First-principles data

tetragonal Au2InGaTe4 (space group I-42m) by MACE-MPA-0 (machine-learned potential) (remark: without LO-TO splitting) → highest phonon wavenumber at q = 0 (without LO–TO splitting) 176 cm^-1
tetragonal Hf3RuCd2 (space group P4/mmm) by r2SCAN (remark: without LO-TO splitting) → highest phonon wavenumber at q = 0 (without LO–TO splitting) 166 cm^-1
rhombohedral CoI3 (space group R-3), at 1.5 GPa by rVV10 (remark: without LO-TO splitting) → highest phonon wavenumber at q = 0 (without LO–TO splitting) 228 cm^-1
rhombohedral Mg2Ga2O5 (space group R3m) by SevenNet-l3i5 (machine-learned potential) (remark: without LO-TO splitting) → highest phonon wavenumber at q = 0 (without LO–TO splitting) 634 cm^-1
MoB2 (space group Pmmn) by HSE06 (remark: without LO-TO splitting) → highest phonon wavenumber at q = 0 (without LO–TO splitting) 775 cm^-1
trigonal ordered Sn0.25Ge0.125Si0.625 (space group P3m1) by PET-OMat-S (machine-learned potential) (remark: without LO-TO splitting) → highest phonon wavenumber at q = 0 (without LO–TO splitting) 443 cm^-1
tetragonal Cs2Na2SeIBr (space group I4mm) by PBEsol (remark: without LO-TO splitting) → highest phonon wavenumber at q = 0 (without LO–TO splitting) 280 cm^-1
orthorhombic Ge2MgSe2Te (space group Immm) by PBEsol (remark: without LO-TO splitting) → highest phonon wavenumber at q = 0 (without LO–TO splitting) 255 cm^-1